Calculated properties

According to PBE+U, chromium on the manganese site in rutile-type MnF$_{2}$ (1 in every 8 substituted) has a net spin moment of the cell of 1 μB and a largest spin moment on one atom of 4.678 μB.
At the HSE level, a neutral aluminum vacancy in In$_{2}$AlNP$_{2}$ [P3m1, #156] (supercell size: 24 atoms) (remark: doubtful) shows a net spin moment of the cell of 0.500 μB and a largest spin moment on one atom of 0.057 μB.
At the GGA-PBEsol level, a neutral zirconium vacancy in ordered Hf$_{0.5}$Zr$_{0.5}$O$_{2}$ [P$\bar{4}$m2, #115] (supercell size: 24 atoms) shows a net spin moment of the cell of 4 μB and a largest spin moment on one atom of 0.691 μB.
At the r²SCAN level, tin on the tantalum site in tantalum oxide Ta$_{2}$O$_{5}$ [C2/m, #12] (12.5% Sn doping) shows a net spin moment of the cell of 1 μB and a largest spin moment on one atom of 0.466 μB.
At the GGA-PBEsol level, a neutral germanium-on-phosphorus antisite defect in a sheet of MnP$_{2}$GeSe$_{6}$ (supercell size: 30 atoms) shows a net spin moment of the cell of 14 μB and a largest spin moment on one atom of 3.880 μB.
At the HSE level, titanium on the antimony site in a sheet of Bi$_{4}$Sb$_{2}$Te$_{9}$ (1 in every 4 substituted) shows a net spin moment of the cell of 1 μB and a largest spin moment on one atom of 0.888 μB.
According to DFT-LDA, mercury on the gallium site (site 2 of 3) in InGa$_{3}$Te$_{2}$Se$_{2}$ [P3m1, #156] (1 in every 12 substituted) (remark: doubtful: a missing or small moment may come from starting with too little spin, or none) has a net spin moment of the cell of 0.000 μB and a largest spin moment on one atom of 0.000 μB.
According to r²SCAN, lead on the aluminum site in ordered Ga$_{0.5}$Al$_{0.5}$N [R3m, #160] (1 in every 7 substituted) has a net spin moment of the cell of 0.988 μB and a largest spin moment on one atom of 0.123 μB.
At the GGA-PBE level, antimony on the zinc site (site 3 of 6) in Zn$_{6}$S$_{4}$SeTe [P3m1, #156] (1 in every 18 substituted) shows a net spin moment of the cell of 0.996 μB and a largest spin moment on one atom of 0.516 μB.
According to GGA-PBE, bismuth on the tellurium site (site 1 of 4) in ordered CdSe$_{0.2}$Te$_{0.8}$ [R3m, #160] (1 in every 16 substituted) (remark: doubtful: the moment doesn't fit the electron count, so bands are partly filled on this k-mesh) has a net spin moment of the cell of 0.556 μB and a largest spin moment on one atom of 0.116 μB.
According to GGA-PBE, a neutral nitrogen vacancy in wurtzite GaN [P6$_{3}$mc, #186] (biaxially strained by +2% in the (0001) plane, cell of 36 atoms) (remark: doubtful) has a net spin moment of the cell of 0.480 μB and a largest spin moment on one atom of 0.050 μB.
At the r²SCAN level, a neutral silicon vacancy in zinc-blende Si$_{0.5}$Ge$_{0.5}$ [F$\bar{4}$3m, #216] (supercell size: 54 atoms) (remark: doubtful) shows a net spin moment of the cell of 0.250 μB and a largest spin moment on one atom of 0.016 μB.
At the GGA-PBE level, a neutral scandium vacancy (site 1 of 2) in cubic Sc$_{2}$O$_{3}$ (supercell size: 40 atoms) shows a net spin moment of the cell of 3 μB and a largest spin moment on one atom of 0.469 μB.
At the GGA-PBEsol level, selenium on the nitrogen site in willemite-II Si$_{3}$N$_{4}$ (1 in every 16 substituted) (remark: doubtful) shows a net spin moment of the cell of 0.125 μB and a largest spin moment on one atom of 0.003 μB.
At the GGA-PBE level, antimony on the tellurium site (site 5 of 5) in Cd$_{5}$HgSTe$_{5}$ [P3m1, #156] (1 in every 15 substituted) (remark: doubtful: the moment doesn't fit the electron count, so bands are partly filled on this k-mesh) shows a net spin moment of the cell of 0.574 μB and a largest spin moment on one atom of 0.090 μB.
According to GGA-PBEsol, C substituting for N (site 3 of 4) in Zn2SnGeN4 [Pc] (12.5% C) (remark: doubtful: the moment doesn't fit the electron count, so bands are partly filled on this k-mesh) has a net spin moment of the cell of 0.754 μB and a largest spin moment on one atom of 0.123 μB.
According to r²SCAN, nitrogen on the oxygen site (3-fold site) in polar orthorhombic ZrO$_{2}$ (12.5% N doping) has a net spin moment of the cell of 1 μB.
At the GGA-PBE level, nitrogen on the oxygen site (site 5 of 6) in zinc gallium oxide Zn$_{3}$Ga$_{2}$O$_{6}$ [R3m, #160] (5.56% N doping) shows a net spin moment of the cell of 1 μB and a largest spin moment on one atom of 0.352 μB.
At the GGA-PBEsol level, antimony on the selenium site in barium nickel selenide BaNiSe$_{2}$ [R$\bar{3}$m, #166] (1 in every 16 substituted) (remark: doubtful: the moment doesn't fit the electron count, so bands are partly filled on this k-mesh) shows a net spin moment of the cell of 3.531 μB and a largest spin moment on one atom of 1.055 μB.
At the optB88-vdW level, a neutral Br-on-Pb antisite (site 2 of 3) in PbBr2 [P3m1] (36-atom cell) (remark: doubtful: the moment doesn't fit the electron count, so bands are partly filled on this k-mesh) shows a net spin moment of the cell of 0.560 μB and a largest spin moment on one atom of 0.114 μB.
At the HSE level, Si substituting for Sb in a sheet of BiSbSeTe2 (1 in 4) (remark: doubtful) shows a net spin moment of the cell of 1 μB.
According to r²SCAN, zinc on the copper site in delafossite LaCuO$_{2}$ [R$\bar{3}$m, #166] (25% Zn doping) has a net spin moment of the cell of 1 μB and a largest spin moment on one atom of 0.132 μB.
At the GGA-PBE level, a neutral phosphorus vacancy in InAlPSb [R3m, #160] (supercell size: 28 atoms) (remark: doubtful) shows a net spin moment of the cell of 0.234 μB and a largest spin moment on one atom of 0.018 μB.
At the HSE level, lanthanum on the barium site in rhombohedral BaTiO$_{3}$ (25% La doping) (remark: doubtful) shows a net spin moment of the cell of 0.000 μB and a largest spin moment on one atom of 0.000 μB.